Computed values

1. Al1 As1 Ga1 Sb1 [P1], neutral As_Al (site 1 of 3), supercell of 36 atoms: DFT-PBEsol calculated gap between filled and empty levels 0.112 eV
2. Ti10B3C3Si4 [P2/m]: DFT-r2SCAN volume 12.9 Å³/atom